Crystal; Symmetry; System; Functional; Net spin on the atom (in its Voronoi cell) [electrons]
diamond cubic elemental silicon; No. 227; substitutional Cr (Cr_Si), charge -1, spin 3/2, about C3v symmetry, nucleus: Si with 4 Si at 2.36 Å, 3.84 Å from the atom with the most spin, mean of 6 alike; PBEsol on HSE06 geometries; 0.002